Q: What does PBEsol give for Mg8SeTe7 [R3m]?
A: The formation enthalpy is -0.86 eV per atom.

Task: estimate the MACE-MPA-0 (machine-learned potential) result for OsNaCsO4 [I-4].
Answer: formation enthalpy -1.50 eV per atom

Task: estimate the OFR2 result for Ge3Bi2Se6 [R3m] (remark: doubtful: it includes the strain energy of another functional's geometry).
Answer: formation enthalpy -0.25 eV per atom

Task: estimate the rMS-RPBEl result for BiLiCa [P63/mmc].
Answer: formation enthalpy -0.78 eV per atom

Q: What does r2SCAN give for In3AlSb4 [Pc]?
A: The formation enthalpy is -0.24 eV per atom.

Q: What does r2SCAN give for Al2MnGe [Cmcm] (ferromagnetically ordered) (remark: doubtful)?
A: The formation enthalpy is -0.08 eV per atom.

Task: estimate the LDA result for Ta2WCo9 [R3m] (remark: doubtful: it includes the strain energy of another functional's geometry).
Answer: formation enthalpy -0.25 eV per atom

Q: What does PET-OMAD-S (machine-learned potential) give for Sn2GeSi [P-6m2]?
A: The formation enthalpy is 0.08 eV per atom.

Q: What does r2SCAN give for ZrCu2Ga [P63/mmc]?
A: The formation enthalpy is -0.37 eV per atom.

Q: What does BEEF-vdW give for Ni4Au [Immm] (remark: doubtful: it includes the strain energy of another functional's geometry)?
A: The formation enthalpy is 0.10 eV per atom.

Task: estimate the r2SCAN result for PtCo6Rh [P4/mmm] (remark: doubtful: it includes the strain energy of another functional's geometry).
Answer: formation enthalpy -0.06 eV per atom

Task: estimate the TM result for CoIrVGe [P4mm].
Answer: formation enthalpy -0.21 eV per atom

Task: estimate the rev-vdW-DF2 result for SnZrPtSe6 [P-31c].
Answer: formation enthalpy -0.62 eV per atom

Task: estimate the BEEF-vdW result for NbNi8 [I4/mmm] (remark: doubtful: it includes the strain energy of another functional's geometry).
Answer: formation enthalpy -0.11 eV per atom

Task: estimate the r2SCAN result for Pt3Tl7 [Im-3m].
Answer: formation enthalpy -0.12 eV per atom

Q: What does BEEF-vdW give for RuTiSc [P-62m] (remark: doubtful: it includes the strain energy of another functional's geometry)?
A: The formation enthalpy is -0.38 eV per atom.

Task: estimate the SevenNet-0 (machine-learned potential) result for CuGdO3 [R-3c].
Answer: formation enthalpy -1.97 eV per atom

Q: What does LDA give for Hf2TiLiO6 [I4/m] (remark: doubtful: it includes the strain energy of another functional's geometry)?
A: The formation enthalpy is -2.96 eV per atom.

Task: estimate the PBEsol result for Pt6NiCu [I4/mmm].
Answer: formation enthalpy -0.05 eV per atom

Measurements on ZrSiO4 (phase not stated) find a formation enthalpy of -2033.4 kJ/mol (298 K).
Task: estimate the LAK result for reidite (ZrSiO4) [I41/a] (remark: doubtful: it includes the strain energy of another functional's geometry).
Answer: formation enthalpy -3.40 eV per atom

Task: estimate the WC result for Al4N3P [R3m].
Answer: formation enthalpy -1.02 eV per atom

Q: What does LDA give for AgCs5O2Te [P4/mmm] (remark: doubtful: it includes the strain energy of another functional's geometry)?
A: The formation enthalpy is -1.12 eV per atom.

Task: estimate the RPA@r²SCAN result for AgSr2Sb [Fm-3m].
Answer: formation enthalpy -0.77 eV per atom

Task: estimate the PET-OMat-S (machine-learned potential) result for Na3CrH6 [C2/m].
Answer: formation enthalpy -0.16 eV per atom